r2SCAN run on Co5MnAu6O12 (space group C2/m), (10-10) surface finished: vacuum work function = 4.88 eV
r2SCAN run on BaNi2P4 (space group P6_222), (0001)-oriented surface, without spin polarization finished: vacuum work function = 2.72 eV